First-principles data

compound; system; functional; remark; length of the shortest cobalt–silicon bond [Å]; length of the longest cobalt–silicon bond [Å]; cobalt–iodine bond distance to the adsorbate [Å]
bare CoSi2(111), ending in a Si-Co-Si trilayer; "surface Co atom (bonded to 7 Si, and to I of the adsorbate; 0.4 Å below the adsorbate-free surface's top heavy atom) beside intact adsorbed HI, coverage 0.91 per nm²"; r2SCAN+rVV10; at best metastable, as a reacted form is lower; 2.31; 2.45; 2.60